Computed values

1. bare monoclinic HfO2(-111), surface O atom (bonded to 2 Hf, and to Co of the adsorbate; 0.1 Å above the adsorbate-free surface's top heavy atom) beside reacted dicobalt hexacarbonyl tert-butylacetylene (rearranged), coverage 0.76 per nm²: PBEsol ΔSCF on r2SCAN+rVV10 geometries (remark: its lab check passed, but had no case like this; other products may be lower; less sure, as electrons probably drifted into a level that the hole pulls down) core-level O 1s binding energy (from the vacuum level of the adsorbate-free surface, calibrated to one measured line) 535.10 eV, core-level O 1s binding-energy shift (relative to the substrate's own line) -0.55 eV
2. α-cristobalite SiO2(101) with 4.9 single silanols per nm², surface O atom (bonded to Si, and to Si of the adsorbate; 0.3 Å below the adsorbate-free surface's top heavy atom) beside the adsorbed product of the step O-SiMe2Cl* + O3 → O-SiMeCl(OOOMe)* (earlier: SiMe2Cl2 binds at O-H and loses Cl as HCl), coverage 0.61 per nm²: r2SCAN ΔSCF on r2SCAN+rVV10 geometries (remark: its lab check passed, but had no case like this; the product may have lower forms) core-level O 1s binding energy (from the vacuum level of the adsorbate-free surface, calibrated to one measured line) 537.99 eV, core-level O 1s binding-energy shift (relative to the substrate's own line) 0.02 eV, initial-state part of the O 1s shift (relative to the substrate's own line) 0.11 eV, final-state (screening) part of the O 1s shift (relative to the substrate's own line) -0.09 eV
3. amorphous Ta2O5 with 4.7 OH per nm², O atom (in C9H21O3Ti; bonded to C and Ti; accepting an H bond from O; one of 3 alike) of the adsorbed product of the step O-H* + Ti(OiPr)4 → O-Ti(OiPr)3* + iPrOH, coverage 0.79 per nm²: r2SCAN ΔSCF on r2SCAN+rVV10 geometries (remark: its lab check passed, but had no case like this; one small patch, and a learned potential made the glass; the surface is metastable, as it has a lower form; the product may have lower forms) core-level O 1s binding energy (from the vacuum level of the adsorbate-free surface, calibrated to one measured line) 535.75 eV, core-level O 1s binding-energy shift (relative to the substrate's own line) 0.52 eV, initial-state part of the O 1s shift (relative to the substrate's own line) 0.08 eV, final-state (screening) part of the O 1s shift (relative to the substrate's own line) 0.44 eV
4. AlN(10-10), with one NH2 on each top Al and one H on each top N, O atom (in C3H10AlN2O; bonded to C and Al; accepting 2 H bonds from N) of the adsorbed product of the step N-AlMe(OiPr)* + N2H4 → N-Al(OiPr)(NHNH2)* + CH4 (earlier: AlMe2(OiPr) monomer binds at N-H and loses Me as CH4), coverage 1.08 per nm²: HSE06 ΔSCF on r2SCAN+rVV10 geometries (remark: its lab check passed, but had no case like this; the product may have lower forms) core-level O 1s binding energy (from the vacuum level of the adsorbate-free surface, calibrated to one measured line) 535.13 eV
5. hydroxylated monoclinic ZrO2(001), with 7.5 bridging OH per nm², surface O atom (bonded to 2 Zr, and to Hf of the adsorbate; 0.3 Å below the adsorbate-free surface's top heavy atom) beside the adsorbed product of the step O-Hf(NEtMe)3* + H2O → O-Hf(NEtMe)2(OH)* + HNEtMe (earlier: Hf(NEtMe)4 binds at O-H and loses NEtMe as HNEtMe), coverage 0.93 per nm²: r2SCAN ΔSCF on r2SCAN+rVV10 geometries (remark: its lab check passed, but had no case like this; the product may have lower forms) core-level O 1s binding energy (from the vacuum level of the adsorbate-free surface, calibrated to one measured line) 535.07 eV, core-level O 1s binding-energy shift (relative to the substrate's own line) 0.05 eV, initial-state part of the O 1s shift (relative to the substrate's own line) -0.08 eV, final-state (screening) part of the O 1s shift (relative to the substrate's own line) 0.13 eV
6. bare C54-TiSi2(001), O atom (bonded to Si and Ti of the surface) of reacted SOCl2 (split into S (on Si and Ti), O (on Si and Ti) and 2 × Cl (on Ti)), coverage 0.64 per nm²: PBEsol ΔSCF on r2SCAN+rVV10 geometries (remark: its lab check passed, but had no case like this; the thin slab distorts; the surface is metastable, as it has a lower form; other products may be lower) core-level O 1s binding energy (from the Fermi level, calibrated to one measured line) 529.96 eV
7. surface-hydroxylated bixbyite-structured Y₂O₃(111) bearing 3.1 bridge-bonded OH per nm², surface O atom (bonded to 3 Y, and to Mo of the adsorbate; 0.5 Å below the adsorbate-free surface's top heavy atom) beside reacted MoO2Cl2 (split into ClMoO2 (on O and Y) and Cl (on Y)), adsorption density 0.52 nm⁻²: HSE06 ΔSCF on r2SCAN+rVV10 geometries (remark: its lab check passed, but had no case like this; other products may be lower) core-level O 1s binding energy (from the vacuum level of the adsorbate-free surface, calibrated to one measured line) 533.68 eV, core-level O 1s binding-energy shift (relative to the substrate's own line) 0.87 eV
8. hydroxylated w-ZnO(0001) with a bridging OH coverage of 5.6 nm⁻², surface O atom (bonded to 2 H and Zn; donating 2 H bonds to O; 0.5 Å above the adsorbate-free surface's top heavy atom) beside reacted SiHMe3 (split into C3H9Si (on O) and H (on Zn)), adsorption density 0.92 nm⁻²: r2SCAN ΔSCF on r2SCAN+rVV10 geometries (remark: its lab check passed, but had no case like this; the slab has an unscreened polarization field; the slab's own field lowers the top's lines by roughly 0.2 eV against the substrate's; other products may be lower) core-level O 1s binding energy (from the vacuum level of the adsorbate-free surface, calibrated to one measured line) 536.14 eV, core-level O 1s binding-energy shift (relative to the substrate's own line) 2.87 eV, initial-state part of the O 1s shift (relative to the substrate's own line) 1.11 eV
9. amorphous Al₂O₃ with a surface OH density of 7.2 nm⁻², O atom (bonded to C and Hf, and to Al of the surface) of intact adsorbed Hf(OtBu)4, adsorption density 0.45 nm⁻²: PBEsol ΔSCF on r2SCAN+rVV10 geometries (remark: its lab check passed, but had no case like this; one small patch, and a learned potential made the glass; the surface is metastable, as it has a lower form; partly dissociated, with a bond stretched by over 18%; a bond of the surface opens) core-level O 1s binding energy (from the vacuum level of the adsorbate-free surface, calibrated to one measured line) 536.39 eV, core-level O 1s binding-energy shift (relative to the substrate's own line) 0.35 eV
10. Si(100)-(2×1) with every dimer capped by one OH and one H, the OH groups aligned on one side of the row, O atom (in a molecule with no bond to the surface; bonded to C and Si; accepting 2 H bonds from O) of intact adsorbed SiMe3(OEt), adsorption density 0.85 nm⁻²: HSE06 ΔSCF on r2SCAN+rVV10 geometries (remark: its lab check passed, but had no case like this; the surface is metastable, as it has a lower form) core-level O 1s binding energy (from the vacuum level of the adsorbate-free surface, calibrated to one measured line) 537.46 eV
11. bare W(110), O atom (bonded to C, and to 2 W of the surface) of intact adsorbed CF3COOH, coverage 0.88 per nm²: RPBE ΔSCF on r2SCAN+rVV10 geometries (remark: its lab check passed, but had no case like this) core-level O 1s binding energy (from the Fermi level, calibrated to one measured line) 531.74 eV
12. uncovered (110) face of molybdenum, O atom (in C14H20HfO; bonded to C and Hf) of reacted Hf(MeCp)2Me(OMe) (rearranged), adsorption density 0.65 nm⁻²: RPBE ΔSCF on r2SCAN+rVV10 geometries (remark: its lab check passed, but had no case like this; other products may be lower) core-level O 1s binding energy (from the Fermi level, calibrated to one measured line) 531.29 eV
13. MIM structure with a monoclinic ZrO₂(010) dielectric, TiN(001) electrodes and 5.5 × 10¹⁴ cm⁻² of excess O, O atom (bonded to 1 Al at 1.71 Å and 2 Zr at 1.99 to 2.74 Å; bonded to the added Al; 2.1 Å into the monoclinic ZrO2(010) from the electrode's outer plane) at Al on Ti's site (1.0 Å outside the electrode's outer plane) in a stack: LAK ΔSCF on r2SCAN geometries (remark: atoms' shifts narrowly missed their lab check; one small model of the interface; atoms move off their sites; the oxide's binding energies are probably too high) core-level O 1s binding energy (from the Fermi level, calibrated to one measured line) 530.41 eV
14. Cl-terminated Ge(100)-(2×1) (one Cl per dimer atom), O atom (in O4Ru; bonded to Ru, and to 2 Ge of the surface) of reacted RuO4 (inserted into a surface bond), adsorption density 0.78 nm⁻²: r2SCAN ΔSCF on r2SCAN+rVV10 geometries (remark: its lab check passed, but had no case like this; other products may be lower) core-level O 1s binding energy (from the vacuum level of the adsorbate-free surface, calibrated to one measured line) 537.06 eV
15. hydroxylated hexagonal La₂O₃(0001) (10.0 OH/nm²), surface O atom (bonded to 2 La, and to Ta of the adsorbate; level with the adsorbate-free surface's top heavy atom) beside the adsorbed product of the step O-H* + O-Ta(NMe2)4* → (O)2Ta(NMe2)3* + HNMe2 (earlier: Ta(NMe2)5 binds at O-H and loses NMe2 as HNMe2), adsorption density 0.83 nm⁻²: HSE06 ΔSCF on r2SCAN+rVV10 geometries (remark: its lab check passed, but had no case like this; one of several forms of this termination; the surface is metastable, as it has a lower form; the product may have lower forms; a little less sure, as it converged slowly) core-level O 1s binding energy (from the vacuum level of the adsorbate-free surface, calibrated to one measured line) 532.66 eV
16. surface-hydroxylated bixbyite-structured In₂O₃(111) bearing 3.4 bridge-bonded OH per nm², O atom (in CHO2; bonded to C, and to In of the surface; accepting an H bond from O; one of 2 alike) of reacted HCOOH (split into CHO2 (on In) and H (on O)), adsorption density 0.56 nm⁻²: r2SCAN ΔSCF on r2SCAN+rVV10 geometries (remark: other products may be lower) core-level O 1s binding energy (from the vacuum level of the adsorbate-free surface, calibrated to one measured line) 536.58 eV, core-level O 1s binding-energy shift (relative to the substrate's own line) 2.71 eV, initial-state part of the O 1s shift (relative to the substrate's own line) 1.25 eV, final-state (screening) part of the O 1s shift (relative to the substrate's own line) 1.46 eV
17. monoclinic HfO₂(010) between tungsten(110) electrodes, added O atom (bonded to 5 W at 1.93 to 2.31 Å; 2.5 Å into the electrode from the electrode's outer plane) at interstitial O (2.5 Å into the electrode from the electrode's outer plane) in a stack: PBEsol ΔSCF on r2SCAN geometries (remark: atoms' shifts narrowly missed their lab check; one small model of the interface) core-level O 1s binding energy (from the Fermi level, calibrated to one measured line) 532.52 eV
18. uncovered (0001) face of ruthenium, O atom (bonded to C and Ti) of intact adsorbed Ti(OiPr)4, adsorption density 0.63 nm⁻²: PBEsol ΔSCF on r2SCAN+rVV10 geometries (remark: its lab check passed, but had no case like this; a charge-transfer final state, so the main line may lie higher) core-level O 1s binding energy (from the Fermi level, calibrated to one measured line) 531.40 eV
19. hydroxyl-terminated beta-Ga₂O₃ (010) surface carrying 5.8 OH/nm² at terminal sites and 5.8 OH/nm² at bridging sites, O atom (in C2H6GaO; bonded to H and Ga, and to Ga of the surface; accepting an H bond from O) of the adsorbed product of the step O-GaEt2* + H2O → O-GaEt(OH)* + C2H6 (earlier: GaEt3 binds at O-H and loses Et as C2H6), adsorption density 0.73 nm⁻²: HSE06 ΔSCF on r2SCAN+rVV10 geometries (remark: its lab check passed, but had no case like this; the product may have lower forms) core-level O 1s binding energy (from the vacuum level of the adsorbate-free surface, calibrated to one measured line) 537.24 eV, core-level O 1s binding-energy shift (relative to the substrate's own line) 1.48 eV
20. Si₀.₅Ge₀.₅(100) passivated with OH on the Si end and H on the Ge end of every dimer, switching sides from one dimer to the next in the row, surface O atom (bonded to H and Si, and to Hf of the adsorbate; donating an H bond to O; 0.2 Å above the adsorbate-free surface's top heavy atom) beside intact adsorbed Hf(NMe2)4, adsorption density 0.82 nm⁻²: r2SCAN ΔSCF on r2SCAN+rVV10 geometries (remark: its lab check passed, but had no case like this; one random arrangement of the alloy; at best metastable, as a reacted form is lower) core-level O 1s binding energy (from the vacuum level of the adsorbate-free surface, calibrated to one measured line) 536.37 eV
21. uncovered (111) face of aluminum, O atom (bonded to H and C, and to Al of the surface) of intact adsorbed iPrOH, adsorption density 0.91 nm⁻²: r2SCAN ΔSCF on r2SCAN+rVV10 geometries (remark: its lab check passed, but had no case like this) core-level O 1s binding energy (from the Fermi level, calibrated to one measured line) 534.07 eV